First-principles data

When Ba2GaAl3S8 in Pm is calculated with DFT-r2SCAN, the net moment is 0.0 μB per atom.
We ran r2SCANh on GaCuSi2AsP3 in P1 and found that its net moment is 0.0 μB per atom.
We ran DFT-r2SCAN on Ni3PmGe2 in P6/mmm (remark: 4f moments left out) and found that its net moment is 0.2 μB per atom.
We ran DFT-r2SCAN on WTi2B2C2 in P-6m2 and found that its net moment is 0.0 μB per atom.
When Zn12N12H24ClF11 in Cm is calculated with DFT-r2SCAN, the net moment is 0.0 μB per atom.
We ran r2SCAN+rVV10 on Te3Se4 in R-3m and found that its net moment is 0.0 μB per atom.
We ran DFT-r2SCAN on Th3CrLu2O12 in Cmme and found that its net moment is 0.0 μB per atom.
We ran DFT-r2SCAN on Zr3Y4O12 in P-1 and found that its net moment is 0.0 μB per atom.
When CsTi6Ge2Si4Te6 in Fmmm is calculated with DFT-r2SCAN, the net moment is 0.0 μB per atom.
We ran DFT-r2SCAN on GaIn2Ni3 in P6/mmm and found that its net moment is 0.0 μB per atom.
We ran DFT-r2SCAN on Ga2BeO4 in R-3 and found that its net moment is 0.0 μB per atom.
We ran DFT-r2SCAN on Si2Se3 in P-31m and found that its net moment is 0.0 μB per atom.